Calculated properties

1. Fr4Sb2S5 in C2: r2SCAN+rVV10 atomic volume 40.0 Å³/atom